HSE06+BSE predicts that LiH3O2 in C2/m (+0.75% biaxial strain in the (001) plane) has a ground-state direct-exciton binding energy of 1.302 eV, an energy of the lowest optically active exciton of 5.732 eV and a refractive index at 589 nm including excitonic effects of 1.576. In the lab, unstrained LiH3O2 (monoclinic, C2/m) shows a refractive index of 1.46 (at 589 nm, least principal value, 298 K).